RPBE ΔSCF on r2SCAN+rVV10 geometries gives a surface Ta atom (bonded to 5 N, and to O of the adsorbate; 0.6 Å below the adsorbate-free surface's top heavy atom; one of 2 alike) beside intact adsorbed EtCOOH on distorted cubic TaN(100) without adsorbates (θ = 0.65 nm⁻²) (remark: its lab check passed, but had no case like this; the thin slab distorts; the surface is metastable, as it has a lower form; the slab is probably too thin, so it may be 0.4 eV off; its calibration, in a metal, may not carry over; at best metastable, as a reacted form is lower) a core-level Ta 4f7/2 binding energy (from the Fermi level, calibrated to one measured line) of 23.76 eV.
RPBE ΔSCF on r2SCAN+rVV10 geometries predicts that a surface Ta atom (bonded to 10 Ta, and to Cl of the adsorbate; level with the adsorbate-free surface's top heavy atom; one of 4 alike) beside the adsorbed product of the step BCl3 → BCl2* + Cl* on bare Ta(110) surface (θ = 0.81 nm⁻²) (remark: its lab check passed, but had no case like this; the product may have lower forms) has a core-level Ta 4f7/2 binding energy (from the Fermi level, calibrated to one measured line) of 22.00 eV and a core-level Ta 4f7/2 binding-energy shift (relative to the substrate's own line) of 0.43 eV.